Rb2HfS3 (rubidium hafnium sulfide) (Pnma) / HSE / calculated band-gap energy 3.0 eV
film of hexagonal ZnO(0001)A on rhombohedral MgAl2Se4(0001) / r2SCAN+rVV10 with HSE06 band edges / barrier height for holes going from the film to the substrate -1.24 eV / barrier height for electrons going from the substrate to the film -0.678 eV
film of orthorhombic YAlO3(100) on rhombohedral MgTiO3(10-14) / r2SCAN+rVV10 with HSE06 band edges / barrier height for holes going from the film to the substrate 0.585 eV / barrier height for electrons going from the substrate to the film 2.67 eV
P-3m1 SrMg2As2(0001) on Cmcm BaZnOS(001) / r2SCAN+rVV10 / work of separation W_sep 0.516 J m-2 / smallest cross-interface atomic separation 2.40 Å / interfacial dipole -0.413 eV
I4/mcm TlInSe2(211) on I-42d CuGaSe2(101) / r2SCAN+rVV10 with HSE06 band edges / barrier height for holes going from the film to the substrate -0.125 eV / barrier height for electrons going from the substrate to the film -0.540 eV
TiSi2 on BeTe(001) / r2SCAN with HSE06 band edges (remark: this method failed a lab check: a barrier's change between two contacts on one III–V crystal; this method failed a lab check: a barrier's change between two nitrides or other such compounds on Si or Ge) / Φ_Bn 1.55 eV / Φ_Bp 0.862 eV
HfMoN (P4/nmm), (001) surface / r²SCAN / specific surface energy 1.6 J m-2
R-3 CaSnF6(01-12) on C2/m As2Te3(100) / r2SCAN+rVV10 / work of separation W_sep 0.200 J m-2 / smallest cross-interface atomic separation 2.94 Å / interfacial dipole 0.0429 eV
NiAl(110) bonded to Ti2N(111) (anti-rutile type) / r2SCAN+rVV10 / work of separation W_sep 2.72 J m-2 / interfacial work of adhesion (bounded above by 2γ of the metal) 2.72 J m-2 / contact angle θ 68.7 ° / vertical distance across the interface 2.11 Å
monolayer MoSSe stacked on monolayer Mo0.5W0.5S2 / r2SCAN+rVV10 with HSE06 band edges / barrier height for electrons going from the bottom layer to the top layer 0.338 eV
hexagonal Zr(0001)/rhombohedral PdCoO2(0001) stack / r2SCAN+rVV10 / work of separation W_sep 5.99 J m-2 / smallest cross-interface atomic separation 2.47 Å / contact potential difference V_CPD -0.140 eV
film of orthorhombic BaI2(101) on cubic InP(110) / r2SCAN+rVV10 with HSE06 band edges / barrier height for holes going from the film to the substrate -1.20 eV / barrier height for electrons going from the substrate to the film 1.32 eV
Mn4CoNi3Ge4 (manganese cobalt nickel germanide) (Pm) / r²SCAN / crystallographic density D_x 7.76 g/cm^3 / energy relative to competing phases 25 meV/atom / E_coh 4.21 eV/atom / density of states at the Fermi level 0.39 per eV per atom
InSe(0001) (P-6m2)/cubic BeS(111)B stack / r2SCAN+rVV10 / work of separation W_sep 0.354 J m-2 / smallest cross-interface atomic separation 2.38 Å / interfacial dipole -1.17 eV
Ni(111) on AlF3(01−12) (rhombohedral trifluoride structure) / r2SCAN+rVV10 / vertical distance across the interface 2.06 Å
BP(001) contacted by Au / r²SCAN / interfacial energy 0.860 J m-2
Fd-3m LaPt2(100) on F-43m InP(100) / r2SCAN+rVV10 / smallest cross-interface atomic separation 2.57 Å / interfacial dipole -1.56 eV
face-centered cubic Ag(111)/hexagonal GaS(0001) stack / r2SCAN+rVV10 / smallest cross-interface atomic separation 2.71 Å / interfacial dipole 0.313 eV
Fm-3m Pt(110) on Fd-3m MgSc2S4(110) / r2SCAN+rVV10 / smallest cross-interface atomic separation 2.26 Å / interfacial dipole 0.737 eV
Fm-3m TaC(100) on F-43m InAs(110), fit 2 / r2SCAN+rVV10 / smallest cross-interface atomic separation 2.74 Å / interfacial dipole -0.928 eV
orthorhombic SrH2(011)/zinc-blende ZnTe(110) stack / r2SCAN+rVV10 / work of separation W_sep 0.849 J m-2 / smallest cross-interface atomic separation 1.64 Å / interfacial dipole -0.930 eV
bcc Ra(110)/chalcopyrite CuAlTe2(110) stack / r2SCAN+rVV10 / smallest cross-interface atomic separation 3.32 Å / interfacial dipole -1.54 eV
trigonal HfSe2(0001)/hexagonal WSe2(0001) stack / r2SCAN+rVV10 / work of separation W_sep 0.282 J m-2 / smallest cross-interface atomic separation 3.57 Å / interfacial dipole 0.0931 eV
double-layer Nb3WSe8 / r2SCAN+rVV10 / normal stiffness 76.9 GPa/nm / interfacial shear stiffness 19.4 GPa/nm / spacing between the closest atomic planes of the two layers 3.07 Å